1. monoclinic Ge3 N8 Si2 Sn1 (Pm), uniaxial strain ∥ [010]: -0.8%: SevenNet-0 (machine-learned potential) energy difference ΔE with respect to the unstrained lattice 0.812 meV/atom, uniaxial tensile stress (negative in compression) -2.538 GPa
2. monoclinic Ag2 Ge1 O2 (C2/c), +3% [001] uniaxial strain, lateral dimensions fixed: MACE-MPA-0 (machine-learned potential) energy difference ΔE with respect to the unstrained lattice 4.529 meV/atom, uniaxial tensile stress (negative in compression) 2.730 GPa
3. tetragonal Na₃PaF₈ (sodium octafluoroprotactinate(V)) (I4/mmm), uniaxial strain ∥ [001]: +1.2%: DFT-PBEsol energy difference ΔE with respect to the unstrained lattice 0.484 meV/atom, uniaxial tensile stress (negative in compression) 0.984 GPa
4. cubic cadmium sulphide (F4̄3m), under biaxial strain of +0.75% in the (111) plane: PET-MAD-S 1.6+D3(BJ) (machine-learned potential) energy difference ΔE with respect to the unstrained lattice 0.899 meV/atom, average in-plane normal stress (+ tensile, − compressive) 0.717 GPa
5. natrite (soda ash), under biaxial strain of +1% in the (010) plane: DFT-PBEsol energy difference ΔE with respect to the unstrained lattice 0.396 meV/atom, average in-plane normal stress (+ tensile, − compressive) 0.811 GPa
6. rock-salt titanium mononitride (Fm3̄m), under biaxial strain of +0.75% in the (001) plane: MEAM (force field) energy difference ΔE with respect to the unstrained lattice 2.288 meV/atom, average in-plane normal stress (+ tensile, − compressive) 5.044 GPa
7. trigonal GaAlN₂ (gallium aluminum nitride) (P3m1), uniaxial strain ∥ [112̄0]: +1%: DFT-PBEsol energy difference ΔE with respect to the unstrained lattice 0.987 meV/atom, uniaxial tensile stress (negative in compression) 2.980 GPa
8. hexagonal WS₂ (tungsten disulphide) (P6₃/mmc), uniaxial strain ∥ [11̄00]: +1.5%: GFN1-xTB (tight binding) energy difference ΔE with respect to the unstrained lattice 2.248 meV/atom, uniaxial tensile stress (negative in compression) 2.775 GPa